Simulation summary

According to r2SCAN+rVV10, the band of the antisymmetric deformation of CH3 bonded to C (2 modes per cell) at the reacting site after the step O-H* + Si(nPr)(OMe)3 → O-Si(nPr)(OMe)2* + MeOH on SiO2 (amorphous, surface OH: 4.1 nm⁻²) (1.5 nm² per periodic cell) (remark: one small patch, and a learned potential made the glass; the product may have lower forms) has a share of the assigned vibration in the band of 78 %.